According to DFT-r2SCAN, ordered In0.5Ga1.5NSb (R3m) has a V/N of 20.6 A^3/atom.
At the DFT-r2SCAN level, the (010) surface of RhAsTe (P21/c) (6.2 Å film) shows a CBM depth below vacuum of 4.57 eV.
According to vdW-DF3-opt2, a Zn substitutional on Ga (ZnGa) (site 3 of 3) in Y-Au-Ga-Al compound Y2Au3Ga4Al (C222) (1/12 substitution) (remark: doubtful: it includes the strain energy of another functional's geometry) has an energy of substitution of 0.29 eV.
According to r2SCAN+D3(BJ), a sheet of InSb3S6 (P21/m) (1 layer) has a directionally averaged hole effective mass (harmonic mean) of 0.624 m_0.